Calculated properties

crystal, system, method, d_min(C_ads-S_surf) [Å], largest-magnitude change in C-H bond length on adsorption (signed) [Å]
CH2 adsorption complex on an isolated two-dimensional MoS2 single layer, "undissociated, 0.72 molecules/nm²", r²SCAN+rVV10, 1.64, 0.003